First-principles data

crystal, symmetry, theory, CIE L*, a*, CIELAB yellow-blue coordinate b*, C*ab
Hf2NiGa3, "Cm, #8", r2SCAN, 74, 1, 0.00, 1
TaCo3, I4/mmm, r2SCAN, 81, -1, -2, 2
Li2Sm2Ge3, "Cmcm, #63", r2SCAN, 75, -2, 3, 3
Nb12Ga3Si, "Pmmm, #47", r2SCAN, 80, 0.00, 4, 4